With BEEF-vdW, we obtain for Zr3Sn in Pmmn a formation energy from the elements of -0.33 eV per atom.

Calculations on CoPt5Ni4 in P4/mmm with DFT (PBEsol) yield a formation energy from the elements of -0.09 eV per atom.

With DFT (PBEsol), we obtain for LiPoO2Br in P2_1/m (remark: doubtful) a directional harmonic mean hole mass ⟨1/mh*⟩⁻¹ of 2.611 mₑ.

With r2SCAN+D3(BJ), we obtain for a two-dimensional (2D) nanosheet of Ag2RhBr6 in P-31m (2 layers) an electronic density of states near the Fermi level (within about 0.2 eV) of 1.019 states/eV per atom.